PBE predicts that Si2GeSn (P-4m2) (+1.5% biaxial strain in the (001) plane, other dimensions held) has an energy relative to the unstrained cell of 4.753 meV/atom and a mean in-plane stress, positive in tension of 2.068 GPa. PBE+D3(BJ) predicts that MoSTe (R3m) (+3% biaxial strain in (0001), no Poisson relaxation) has an energy relative to the unstrained cell of 22.80 meV/atom and a mean in-plane stress, positive in tension of 5.865 GPa. PET-OMat-S (machine-learned potential) gives NiCoGeSi (Pmm2) (biaxial ε∥ = -2.4%, (010) plane) (remark: doubtful: it relaxed to a cell whose proportions differ from the given one's by over 8%) an energy relative to the unstrained cell of 7.834 meV/atom and a mean in-plane stress, positive in tension of -4.478 GPa. PET-OMAD-S (machine-learned potential) predicts that magnesium cadmium zinc oxide (MgCdZnO3) (P3m1) (under uniaxial strain of +4.5% in the [0001] direction, other dimensions fixed) has an energy relative to the unstrained cell of 17.77 meV/atom and a uniaxial stress, positive in tension of 9.445 GPa. PET-OMat-S (machine-learned potential) predicts that intermetallic Fe5Co2 (Fmmm) (biaxial ε∥ = -2.4%, (001) plane) has an energy relative to the unstrained cell of 13.63 meV/atom and a mean in-plane stress, positive in tension of -8.315 GPa. PET-OMAD-S (machine-learned potential) predicts that wurtzite InSb (P63mc) (+2% biaxial strain in the (0001) plane) has an energy relative to the unstrained cell of 7.220 meV/atom and a mean in-plane stress, positive in tension of 1.617 GPa. PET-MAD-S 1.6 (machine-learned potential) gives CuGaPCl (R3m) (+1.5% uniaxial strain along [0001]) an energy relative to the unstrained cell of 1.379 meV/atom and a uniaxial stress, positive in tension of 1.506 GPa. PBE gives Nb2O2F3 (C2/c) (biaxial ε∥ = +3%, (001) plane) an energy relative to the unstrained cell of 12.29 meV/atom and a mean in-plane stress, positive in tension of 4.918 GPa. SevenNet-0 (machine-learned potential) gives In2GeSiO7 (Cm) (biaxial ε∥ = +3.6%, (001) plane) an energy relative to the unstrained cell of 16.37 meV/atom and a mean in-plane stress, positive in tension of 5.557 GPa. LDA predicts that a sheet of palladium tantalum niobium selenide (PdTaNbSe6) (+4.8% equibiaxial in-plane strain) (remark: doubtful) has an energy relative to the unstrained cell of 42.12 meV/atom. PBE gives ordered Ge0.25Si0.75O2 (P2/m) (-2.4% uniaxial strain parallel to [100]) an energy relative to the unstrained cell of 4.320 meV/atom and a uniaxial stress, positive in tension of -6.568 GPa. PET-OMAD-S+D3(BJ) (machine-learned potential) predicts that 2H-GaS (biaxial ε∥ = +4.5%, (0001) plane) has an energy relative to the unstrained cell of 33.44 meV/atom and a mean in-plane stress, positive in tension of 5.347 GPa. MACE-MPA-0 (machine-learned potential) predicts that intermetallic Lu2CoIn3 (P6_3/mmc) (+2.4% uniaxial strain parallel to [0001]) has an energy relative to the unstrained cell of 4.796 meV/atom and a uniaxial stress, positive in tension of 2.955 GPa. MACE-MPA-0 (machine-learned potential) predicts that barium strontium tin oxide (BaSr2Sn3O9) (P4/mmm) (biaxial ε∥ = -3%, (001) plane) has an energy relative to the unstrained cell of 26.51 meV/atom and a mean in-plane stress, positive in tension of -10.78 GPa. MACE-MPA-0 (machine-learned potential) predicts that Sr2RuSnO6 (I4/m) (+0.5% uniaxial strain along [001]) has an energy relative to the unstrained cell of 0.181 meV/atom and a uniaxial stress, positive in tension of 0.876 GPa. Tersoff (force field) predicts that 3C-SiC (F-43m) (biaxial ε∥ = -0.5%, (111) plane) has an energy relative to the unstrained cell of 0.970 meV/atom and a mean in-plane stress, positive in tension of -3.111 GPa. SevenNet-0 (machine-learned potential) gives ordered Ga0.75Al0.25P (R3m) (+2.4% biaxial strain in (0001), no Poisson relaxation) an energy relative to the unstrained cell of 12.51 meV/atom and a mean in-plane stress, positive in tension of 3.843 GPa. MACE-MPA-0 (machine-learned potential) predicts that Pb5Zr3Ti2O15 (R3m) (+1.2% biaxial strain in the (0001) plane) has an energy relative to the unstrained cell of 3.297 meV/atom and a mean in-plane stress, positive in tension of 3.009 GPa. PBEsol predicts that ordered Si0.5Ge0.5 (Pm) (-1% uniaxial strain parallel to [001]) has an energy relative to the unstrained cell of 0.977 meV/atom and a uniaxial stress, positive in tension of -1.409 GPa. PET-OMat-S (machine-learned potential) predicts that lithium boride (LiB) (P6_3/mmc) (applied [0001]–[1-100] shear of +6.75%) has an energy relative to the unstrained cell of 1.096 meV/atom and a shear stress of 0.445 GPa. r2SCAN predicts that ordered Cd0.25Zn0.75O (Pm) (biaxial ε∥ = -3%, (001) plane) (remark: doubtful: it includes the strain energy of another functional's geometry) has an energy relative to the unstrained cell of -2.169 meV/atom. PBEsol gives a sheet of GeSe (+0.75% equibiaxial in-plane strain) an energy relative to the unstrained cell of 0.839 meV/atom and a mean in-plane stress, positive in tension of 0.506 N/m. LAK gives intermetallic Pt3In2 (P6_3/mmc) (-1.5% uniaxial strain parallel to [0001]) an energy relative to the unstrained cell of 1.689 meV/atom and a uniaxial stress, positive in tension of -1.874 GPa. PET-MAD-S 1.6 (machine-learned potential) gives GaAlNAs (P3m1) (+0.8% biaxial strain in the (0001) plane) an energy relative to the unstrained cell of 1.193 meV/atom and a mean in-plane stress, positive in tension of 1.475 GPa. PBEsol gives Ge4Si3 (R3m) (-3.6% biaxial strain in (0001), no Poisson relaxation) an energy relative to the unstrained cell of 39.94 meV/atom and a mean in-plane stress, positive in tension of -8.776 GPa. rigid-ion Morse (force field) gives TiSi3O8 (P3m1) (biaxial ε∥ = +1.5%, (10-10) plane) an energy relative to the unstrained cell of 4.535 meV/atom and a mean in-plane stress, positive in tension of 3.121 GPa. PBE gives HfCdZnGeO6 (R3) (biaxial ε∥ = +1.5%, (0001) plane) an energy relative to the unstrained cell of 5.439 meV/atom and a mean in-plane stress, positive in tension of 5.178 GPa. MACE-MPA-0 (machine-learned potential) predicts that ordered PdNiGe0.5Si1.5 (Pm) (biaxial ε∥ = -0.75%, (010) plane) has an energy relative to the unstrained cell of 0.730 meV/atom and a mean in-plane stress, positive in tension of -1.101 GPa. Tersoff (force field) gives orthorhombic tridymite (SiO2) (C222_1) (+1% uniaxial strain parallel to [001]) an energy relative to the unstrained cell of 0.226 meV/atom and a uniaxial stress, positive in tension of 0.439 GPa. MACE-MPA-0 (machine-learned potential) gives zinc-blende InP (F-43m) (+1% biaxial strain in the (001) plane, other dimensions held) an energy relative to the unstrained cell of 2.459 meV/atom and a mean in-plane stress, positive in tension of 1.445 GPa. PBE gives a sheet of tungsten rhenium oxide (WReO6) (+1.2% equibiaxial in-plane strain) an energy relative to the unstrained cell of 5.144 meV/atom and a mean in-plane stress, positive in tension of 3.769 N/m. PET-MAD-S 1.6 (machine-learned potential) predicts that Hf2CN (R-3m) (-3% biaxial strain in the (0001) plane, other dimensions held) has an energy relative to the unstrained cell of 38.86 meV/atom and a mean in-plane stress, positive in tension of -18.45 GPa.